Simulation summary

tetragonal HfRhNiZn(100) surface in #119, 4.0 Å film / AM05 (remark: doubtful: it includes the strain energy of another functional's geometry) / surface energy 2.3 J/m²
tetragonal GdRuSi(100) surface in #129, 6.3 Å film / MACE-MPA-0 (machine-learned potential) / surface energy 1.6 J/m²
rhombohedral K$_{2}$FeRuO$_{6}$ in #160 / PBEsol / net moment 0.1 μB per atom
Al2Ti2GeO9 in C2/m / SevenNet-l3i5 (machine-learned potential) / energy of formation -2.5 eV per atom